First-principles data

At the r²SCAN+D3(BJ) level, ClMo3Se7Ta [P1, triclinic] (middle dopant pair) shows a closest separation of the Cl atom pair of 4.572 Å.
At the r²SCAN level, Ca3ClN7Ta3W [Cm, monoclinic] (small pair separation) shows a closest separation of the Cl atom pair of 3.377 Å.
At the r²SCAN level, Pd6Se7Cl [P21/m] (middle pair) shows a closest separation of the Cl atom pair of 4.828 Å.
According to r²SCAN+D3(BJ), Bi3Cl2Sb9Se10Te6 [P1, triclinic] (distant pair) has a closest separation of the Cl atom pair of 7.965 Å.
According to GGA-PBEsol, Si15Cl [R-3m] (close pair) has a closest separation of the Cl atom pair of 3.271 Å.
At the r²SCAN level, Cl2Sb5Se18Y25 [P1, triclinic] (middle dopant pair) shows a closest separation of the Cl atom pair of 5.765 Å.